* gaseous HfF2Cl, name: chlorodifluorohafnium: ωB97M-V//ωB97X-D3(BJ) (remark: not checked against measurements) IP_vert 8.23 eV, adiabatic ionization energy 7.93 eV, electron affinity at the fixed neutral geometry 1.26 eV, adiabatic electron affinity 1.29 eV, negative-ion vertical detachment energy 1.39 eV
* clean W(110), reaction [S]* + Ru(EtCp)2 → EtCp* + [S]Ru(EtCp)* (Ru(EtCp)2 = bis(ethylcyclopentadienyl)ruthenium) at a full inhibitor layer of butanethiol (bound by BuSH → C4H9* + S* + ½ H2; 2.7 per nm²), 1.48 nm² supercell, gas pressure 10 Pa: transition-state theory on optB88-vdW//r2SCAN+rVV10 (remark: not checked against measurements; an unconfirmed saddle; with estimated vibrations) log10(k/s⁻¹) from the adsorbed state at 250 °C -12.3
* a-In-Ga-O (cation ratio In:Ga = 3:1), In atom (bonded to 6 O; 2.89 Å from the defect) at interstitial H (charge -1; as a hydroxyl; nearest metals Ga at 2.5 Å, In at 2.6 Å, In at 2.9 Å, Ga at 3.0 Å and In at 3.1 Å): LAK on r2SCAN geometries (remark: such values missed their lab check, which had only other elements; a learned potential made the glass; metals trap two of the electrons, and in HSE06 such forms are almost never as stable as charge +1; the sign means little, as η is near 1) quadrupole coupling constant C_Q of ¹¹⁵In -152 MHz
* bare Ir(111) following bromine adsorption, 1.3 × 10¹⁴ cm⁻² Br added, reaction HBr(g) → Br(surface) + 1/2 H2(g), 0.76 nm^2 surface supercell: r2SCAN+rVV10 (remark: this method missed its lab check) coverage-averaged reaction energy, 0 → this coverage -1.58 eV
* bare Mo(110), surface Mo atom (bonded to 10 Mo, and to Cl of the adsorbate; level with the adsorbate-free surface's top heavy atom; one of 6 alike) beside reacted PCl3 (split into P (on Mo) and 3 × Cl (on Mo)), coverage 0.89 per nm²: PBEsol ΔSCF on r2SCAN+rVV10 geometries (remark: its lab check passed, but had no case like this; other products may be lower) Fermi-referenced Mo 3d5/2 XPS binding energy calibrated to a single measured peak 227.73 eV, XPS chemical shift of Mo 3d5/2 from the substrate component -0.16 eV
* CNH* dissociation into NH* and C* on the Si-terminated NiSi2(111) surface: optB88-vdW//rev-vdW-DF2 (remark: the same calculation in rev-vdW-DF2 missed its lab check; the surface itself rearranges) forward activation barrier from the adsorbed reactant 1.59 eV
* otherwise H-covered Si(001)-2×1, with one As atom in the nearest like top site that isn't bonded to the site, reaction Cl* + H* → HCl(g) (recombinative desorption) at neighbouring atoms of two dimers in one row (Si-Cl and Si-H), no H on As, 2.36 nm² cell: r2SCAN+rVV10 (remark: this method missed its lab check on barriers) activation energy 2.99 eV, reverse activation energy from the adsorbed products 0.05 eV, overall energy barrier including desorption (largest rise from any state to a later one) 3.15 eV
* SiI4(ads) on hex. MoSi2(10-11) (Si-term.): rev-vdW-DF2 (remark: this method missed its lab check) E_ads (negative if bound) -0.75 eV, ΔEf (vs. HI(g), SiH4(g), H2(g)) -3.41 eV